[rev-vdW-DF2] transfer of a (CH3)3CN ligand from adsorbed Mo((CH3)3CN)2(N(CH3)2)2 to the Mo(321) surface, giving Mo((CH3)3CN)(N(CH3)2)2* + (CH3)3CN*, with 7.8 O atoms per nm² already adsorbed, 1.67 nm² surface supercell (remark: this method missed its lab check on clean surfaces' barriers; the clean surface's value is doubtful): transition-state destabilization relative to the clean surface, both energies referenced to the gas (positive = less stable) = 2.36 eV
[PBE0-D3(BJ)/SMD//B3LYP-D4] Si–O bond cleavage in Si(OH)F2-OSi(OH)3 (SiO2 cluster model) by two HF molecules in aqueous solution, 3 extra explicit H2O, [preassociated etchant] = 1 M, associative mechanism (remark: this method missed its lab check; the change with temperature is unreliable): log10(k_Eyring/s⁻¹) per bond at 80 °C with 1 mol/L pre-associated etchant = 5.9
[DFT (LDA)] tetragonal (P42/nmc) HfO2 with Ca on 6.25% of the cation sites and Nb on 12.5% of the cation sites, stress-free, one quasi-random Hf26Nb4Ca2O64 cell (remark: the same calculation in r2SCAN+rVV10 missed its lab check; the tetragonal cell is distorted, and is tetragonal only on average; the cell is held, and may deform if free): mean static relative permittivity at constant strain = 43.0, smallest principal component of the clamped static dielectric tensor = 22.2, middle eigenvalue of the static dielectric tensor at fixed strain = 46.8, highest principal static relative permittivity at constant strain = 59.9
[r2SCAN+rVV10] RuCp2 adsorbed on β-Si3N4(10-10) with 4.5 NH2 and 4.5 NH per nm², coverage 0.76 × 10¹⁴ cm⁻², molecular state: net atoms-in-molecules (Bader) charge on the adsorbate = -0.02 e, VL shift upon adsorption = -0.04 eV
[optB86b-vdW on r2SCAN geometries] MoP (P-6m2), Re in solid solution, element-rich limits at μ_i = μ_i(pure element) or where a vacancy formation energy reaches zero, other compounds neglected (remark: not checked against measurements): Mo-rich equilibrium activation enthalpy of interstitial diffusion, with its most stable site as the zero of energy = 7.19 eV, P-rich equilibrium activation enthalpy of interstitial diffusion, with its most stable site as the zero of energy = 8.56 eV
[DFT (r2SCAN)] LiNbO3 (R3c), decohesion between adjacent (10-10) planes, LiNbO3-type structure, a corrugated cut whose sides interlock by 0.24 Å, with O outermost on one side and Li and O on the other (remark: not checked against measurements): ideal cleavage strength (rigid separation) = 36.4 GPa, critical opening δ_c at peak cohesive stress = 0.55 Å
[hybrid DFT (HSE06)] monoclinic HfO2 (P21/c), Sr on Hf's site next to interstitial Li, net spin 1 μB at charge +2 and 0 μB at charge +1 (remark: the host itself traps this carrier about as well): E(1+/2+) - E_VBM = 0.32 eV, E_CBM - E(1+/2+) = 5.40 eV
[B3LYP-D4/C-PCM] aqueous cleavage of the Si-N bond of Si(NHSiH3)F2-NHSiH3 (a cluster model of silicon nitride) by the HO2⁻ anion with its O-O bond intact, 3 extra explicit H2O, [etchant] = 1 M, associative pathway (remark: this method missed its lab check; ωB97M-V's Si-N barriers are far below those from measured etch rates): rise in G at 25 °C evaluated between the same two points as the ωB97M-V barrier = 44.3 kJ/mol